cubic GaP, pair made of a Ga-site vacancy and a N-on-P substitution, charge -2, spin 1/2, about C1 symmetry, nucleus: P with 4 Ga at 2.36 to 2.41 Å, 3.96 Å from the atom with the most spin / hybrid DFT (HSE06) (remark: the isotropic part lacks core polarization) / ³¹P principal hyperfine coupling constant (smallest in magnitude): 22.9 MHz / middle principal phosphorus-31 HFC value by magnitude: 23.8 MHz / strongest principal phosphorus-31 hyperfine coupling: 70.6 MHz
reaction CO* → C* + O* on Al/Cu-terminated θ-CuAl2(101) / optB88-vdW//rev-vdW-DF2 (remark: not checked against measurements; the surface itself rearranges) / ΔE$_{rxn}$ (species adsorbed separately): -1.73 eV
ScAl [Pm-3m], B trapped at a vacancy of Al, B next to 8 Sc and 6 Al, including the vacancy's formation, B taken from α-rhombohedral B, removed Al referred to the pure element / PBEsol on rescaled r2SCAN geometries (remark: not checked against measurements) / dissolution energy neglecting zero-point vibrations: 1.67 eV
clean TiN(100) surface, ordered monolayer of the thiol C11H22S (R-SH → RS* + ½ H2, R = undec-10-enyl), 3.74 × 10¹⁴ molecules/cm², 1 per cell / BEEF-vdW on rev-vdW-DF2 geometries (remark: this kind of calculation missed its lab check; such changes were mostly too negative) / coating-induced work function change: 1.27 eV
a free-standing (001) film of 6 cation layers cut from polar orthorhombic (Pca21) Hf0.5Zr0.5O2, polar axis c, Hf and Zr in alternate planes, 1×2 cell, with 2 × (OH⁻ added on the positive face and H⁺ added on the negative face), doped with 2 In for Hf and 1 O vacancy per 53 Å² cell, dopants in the outermost cation layer at the polarization's positive face / LDA on r2SCAN+rVV10 geometries (remark: the same calculation in r2SCAN+rVV10 missed its lab check; includes a lasting rearrangement of the host; includes a rearrangement of a face with the dopants in the middle) / segregation energy of In from the film's middle, negative if favorable: -0.265 eV per In
Al-terminated Al$_{3}$Ta(110) slab with Rh substituted at one Al site 4.0 Å below the surface / rev-vdW-DF2 / h_Rh above the clean-surface top atomic plane: -3.87 Å / distance of Rh from the ideal lattice position: 0.71 Å / distance from the rhodium atom to its nearest aluminum neighbor: 2.44 Å / distance from the rhodium atom to its nearest tantalum neighbor: 2.80 Å / Rh Bader charge: -2.42 e / greatest distance moved by a host atom: 0.14 Å
reaction Ru(C6H6)* + O* → Ru(cyclo[CCHCHCHCHCH])* + OH* on Ru(10-15) / harmonic transition-state theory on RPBE//rev-vdW-DF2 (remark: an adsorbate's ring lies on the surface, and has nearly left its metal) / log10 of the reverse rate constant in s⁻¹ at 300 °C, per site at unit coverages: 2.5
non-crystalline In-Zn oxide of metal composition In:Zn = 1:1, hydroxyl's H at interstitial H (charge -1; with two electrons trapped on metals) / DFT (r2SCAN) (remark: such values missed their lab check, which had only other elements; a learned potential made the glass; most sites may ionize in a larger cell; some sites aren't minima in HSE06; most sites include a lasting rearrangement of the glass; most sites are probably less stable than at charge +1) / mean magnitude of the ²H quadrupolar coupling constant C_Q over 30 sites: 0.232 MHz / magnitude of the ²H NQCC C_Q, lowest of 30 sites: 0.132 MHz / maximum magnitude of the ²H quadrupolar coupling constant C_Q over 30 sites: 0.292 MHz / standard deviation (1σ) of the magnitude of the ²H quadrupolar coupling constant C_Q over 30 sites: 0.050 MHz / mean magnitude of the nuclear quadrupole coupling constant C_Q of ²H over the 4 sites whose O is bonded to 2 In: 0.234 MHz / ²H quadrupole coupling e²qQ/h (C_Q), average magnitude over the 8 sites with the H-bearing O bonded to 2 In and 1 Zn: 0.218 MHz